Within r2SCAN+rVV10, the reaction SiH3CH3(g) → SiH2CH3* + H* (dissociative adsorption) at the two atoms of one dimer (bare Si and bare Si) on clean Si(001)-2×1, with one As atom in the nearest like top site that isn't bonded to the site (2.36 nm² cell) (remark: not checked against measurements) is found to have a pre-reaction adsorption energy, negative when bound of -0.54 eV and an E_rxn (product vs. separated reactants) of -2.38 eV. Within rev-vdW-DF2//r2SCAN+rVV10, the reaction SiH3Cl(g) → SiH3* + Cl* (dissociative adsorption) at the two atoms of one dimer (bare Si and bare Si) on hydrogen-passivated (2×1) reconstruction of the silicon (001) surface, outside the reaction site (surface supercell of 2.36 nm²) (remark: not checked against measurements) is found to have a pre-reaction adsorption energy, negative when bound of -0.44 eV and an E_rxn (product vs. separated reactants) of -2.30 eV. Within rev-vdW-DF2//r2SCAN+rVV10, the reaction O-SiH2(NEt2)* + NH3 → O-SiH2(NH2)* + HNEt2 (co-reactant's ligand exchange; following O-H* + SiH2(NEt2)2 → O-SiH2(NEt2)* + HNEt2; the grafted Si is bonded to one O of the surface) on α-cristobalite SiO2(101) terminated by 4.9 non-geminal single silanol groups per nm² (surface supercell of 1.63 nm²) (remark: not checked against measurements) is found to have a pre-reaction adsorption energy, negative when bound of -0.52 eV, a reaction energy ΔE, separated reactants → separated products of 0.11 eV, a reaction energy from separated reactants to separated products, best site found of 0.02 eV, an energy of the adsorbed products relative to the separated reactants, before desorption of -0.35 eV and an E_des of the gaseous product of 0.46 eV. The reaction AsH3(g) → AsH2* + H* (dissociative adsorption) at the two atoms of one dimer (bare Si and bare Si) on clean Si(001)-2×1, with one Sn atom in the nearest like top site that isn't bonded to the site (2.36 nm² cell) was studied in rev-vdW-DF2//r2SCAN+rVV10 (remark: not checked against measurements; the adsorbed state is at another site), where its pre-reaction adsorption energy, negative when bound equals -0.84 eV. The etch step CHF3(g) → CHF2 (on 1 N) + F (on 1 Si), with the surface's N-Si parted (CHF3 breaking its C-F bond) on bare β-Si3N4(10-10) slab (in-plane cell area of 1.32 nm²) was studied in r2SCAN+rVV10 (remark: not checked against measurements), where its initial-state adsorption energy E_ad (negative for binding) equals -0.54 eV and its energy of reaction (infinitely separated reactants to product) equals -4.74 eV. Within rev-vdW-DF2//r2SCAN+rVV10, the etch step NF3(g) → 3 F (each on 3 Ti) + N (on 3 Ti) (NF3 breaking its N-F bond) on bare Ti(0001) (1.19 nm² cell) (remark: not checked against measurements; its electronic state is in doubt; r2SCAN+rVV10's magnetism here may be an artefact) is found to have a binding energy of the reactant on the surface before reaction (negative if bound) of -0.32 eV and a product energy with respect to the separated reactants of -17.28 eV. Within ωB97M-V//r2SCAN+rVV10, the reaction H2O(g) + H* → OH* + H2(g) (exchange with a surface group; the molecule's H atom bonds to the surface group's H atom, and the rest of the molecule stays on the surface) at a surface Ga atom on H-terminated GaN(0001) (75% H coverage of the top-layer atoms, lateral cell area 1.05 nm²) (remark: not checked against measurements) is found to have a pre-reaction adsorption energy, negative when bound of -1.40 eV, a reaction energy ΔE, separated reactants → separated products of -0.37 eV, an energy of the adsorbed products relative to the separated reactants, before desorption of -0.62 eV and an E_des of the gaseous product of 0.25 eV. Within rev-vdW-DF2//r2SCAN+rVV10, the etch step (*Ge)2SiF2 + F2(g) → (*Ge)SiF3 + *GeF (F2 breaking the Si-Ge back bond; once the site has reacted with 1 F2) on Si0.5Ge0.5(100)-(2×1), with one F on each dimer atom (at a site where one Si atom starts bonded to F at 1.58, F at 1.59, Ge at 2.37, Ge at 2.37 Å, 1.22 nm² cell) (remark: not checked against measurements; one random arrangement of the alloy) is found to have a binding energy of the reactant on the surface before reaction (negative if bound) of -0.10 eV, a product energy with respect to the separated reactants of -6.62 eV and an E_rxn at the lowest-energy site found, separated reactants → product of -6.79 eV. Within rev-vdW-DF2//r2SCAN+rVV10, the etch step *Hf + *OH + HBr(g) → *Hf-Br + H2O(g) (HBr turning OH into H2O) on hydroxylated m-HfO2(001) (7.6 bridging OH nm⁻²) (cell area 1.06 nm²) (remark: not checked against measurements) is found to have a binding energy of the reactant on the surface before reaction (negative if bound) of -0.33 eV and an overall reaction energy, separated reactants to separated products of 0.15 eV. Within HSE06-D3(BJ)//r2SCAN+rVV10 with a ωB97M-V cluster correction, the etch step (*Ge)2(*GeH)GeH + MeOH(g) → (*Ge)2(*GeH)Ge(OCH3) + H2(g) (MeOH replacing H) on dimerized Ge(100)-(2×1) with one terminal Ge-H bond per dimer atom (in-plane cell area of 1.28 nm²) (remark: not checked against measurements) is found to have an initial-state adsorption energy E_ad (negative for binding) of -0.30 eV, an overall reaction energy (isolated reactants to isolated products) of -0.11 eV, a reaction energy before product desorption (relative to isolated reactants) of -0.19 eV and a desorption energy of the gas-phase product of 0.08 eV. The reaction H(g) + H* → H2(g) (abstraction by a radical) at a surface C atom on H-covered (000-1) face of 4H-SiC (surface supercell of 0.98 nm²) was studied in rev-vdW-DF2//r2SCAN+rVV10 (remark: not checked against measurements), where its pre-reaction adsorption energy, negative when bound equals -0.10 eV, its reaction energy ΔE, separated reactants → separated products equals -0.34 eV, its energy of the adsorbed products relative to the separated reactants, before desorption equals -0.42 eV and its E_des of the gaseous product equals 0.08 eV. Within HSE06-D3(BJ)//r2SCAN+rVV10, the reaction N-H* + SiH3(NiPr2) → N-SiH3* + HNiPr2 (first ligand exchange) on NH2/H-terminated AlN(10-10), with one NH2 per surface Al and one H per surface N (surface supercell of 0.93 nm²) (remark: not checked against measurements) is found to have a pre-reaction adsorption energy, negative when bound of -0.59 eV, a reaction energy ΔE, separated reactants → separated products of -0.31 eV, a reaction energy from separated reactants to separated products, best site found of -0.45 eV, an energy of the adsorbed products relative to the separated reactants, before desorption of -0.67 eV and an E_des of the gaseous product of 0.36 eV. Within r2SCAN+rVV10, the reaction O-InMe2* + H2O → O-InMe(OH)* + CH4 (co-reactant's ligand exchange; following O-H* + InMe3 → O-InMe2* + CH4; the grafted In is bonded to one O and one OH of the surface) on hydroxylated bixbyite In2O3(111), with 3.4 bridging OH per nm² (1.78 nm² cell) (remark: not checked against measurements) is found to have a pre-reaction adsorption energy, negative when bound of -1.12 eV, a reaction energy ΔE, separated reactants → separated products of -0.98 eV, an energy of the adsorbed products relative to the separated reactants, before desorption of -1.17 eV and an E_des of the gaseous product of 0.19 eV. The reaction O-H* + SnI4 → O-SnI3* + HI (first ligand exchange) on hydroxylated rutile SnO2(110) with 4.7 terminal OH and 4.7 μ-OH per nm² (surface supercell of 1.29 nm²) was studied in HSE06-D3(BJ)//r2SCAN+rVV10 (remark: not checked against measurements; sensitive to the slab's thickness), where its pre-reaction adsorption energy, negative when bound equals -0.90 eV. Within RPBE//r2SCAN+rVV10, the reaction Ge2H6(g) → GeH3* + GeH3* (dissociative adsorption) at the two atoms of one dimer (bare Si and bare Si) on otherwise H-covered Si0.25Ge0.75(001)-2×1 (2.51 nm² cell) (remark: not checked against measurements; one random arrangement of the alloy) is found to have a pre-reaction adsorption energy, negative when bound of 0.21 eV and an energy of reaction from isolated reactants to product, at the best site identified of -1.81 eV. The reaction O-H* + Hf(NEt2)4 → O-Hf(NEt2)3* + HNEt2 (first ligand exchange) on hydroxylated α-Al2O3 substrate, (0001) face, bridging OH site density 15.3 nm⁻² (surface supercell of 1.37 nm²) was studied in HSE06-D3(BJ)//r2SCAN+rVV10 (remark: not checked against measurements), where its pre-reaction adsorption energy, negative when bound equals -1.36 eV, its reaction energy from separated reactants to separated products, best site found equals -2.23 eV and its energy of the adsorbed products relative to the separated reactants, before desorption equals -0.63 eV. The reaction Mo(CO)6 → Mo(CO)5* + CO* (dissociative adsorption) on bare Co(0001) (0.84 nm² cell) was studied in r2SCAN+rVV10 (remark: not checked against measurements), where its pre-reaction adsorption energy, negative when bound equals -2.74 eV and its E_rxn (product vs. separated reactants) equals -2.86 eV.